Within G0W0@HSE06, manganese(II) titanate-II (start: HSE06) is found to have a G0W0 quasiparticle band gap with an HSE06 starting point of 3.93 eV, a minimum direct quasiparticle gap within a single spin channel (G_0W_0, HSE06 starting point) of 3.94 eV, a spin splitting of the conduction band edge (HSE06+G0W0) of 0.00 eV and an exchange splitting of the valence band maximum from G0W0 on top of HSE06 of 0.00 eV.